rev-vdW-DF2//r2SCAN+rVV10 run on amorphous SiO2 surface with an OH density of 4.1 nm⁻², reaction OH* + Hthd → thd* + H2O (Hthd = 2,2,6,6-tetramethyl-3,5-heptanedione (enol)), 1.45 nm² supercell (remark: not checked against measurements; one patch of a glass that a learned potential made; the slab has a lower form) finished: energy change of reaction from isolated reactants to adsorbed products = -0.45 eV, reaction energy from the separated reactants to the separated products = -0.11 eV, desorption energy of the gaseous by-product = 0.34 eV